| crystal | space group | system | functional | result |
|---|---|---|---|---|
| BaCoBi2 | Cmcm | no spin | PBEsol | atomic volume 27.4 Å^3/atom |
| VPbO2 | R-3m | spins parallel | PBEsol | atomic volume 14.2 Å^3/atom |
| In2Al6Sb5As3 | P3m1 | -1% biaxial strain in the (0001) plane | TASK | median energy of optical transitions 4.928 eV |
| Ti2Co | I4/mmm | -1.2% uniaxial strain along [110] | r2SCAN-L | density of states within about 0.2 eV of the Fermi energy 0.788 states/eV per atom; mean carrier speed at the Fermi energy 3.293 10⁵ m/s; spin polarization around the Fermi energy -2.28 %; largest atomic spin magnetic moment 0.774 Bohr magnetons |
| CsClF2 | P63/mmc | - | BLYP | electron effective mass 1.48 m0 |
| In3Te4 | R-3m | +3% uniaxial strain along [0001] | r2SCAN | theoretical band gap 0.00 eV |
| MgZrPdZn | F-43m | - | HSE06 | formation energy per atom -0.55 eV/atom |
| In4As3PS4 | Cm | - | PBEsol | theoretical band gap 0.00 eV |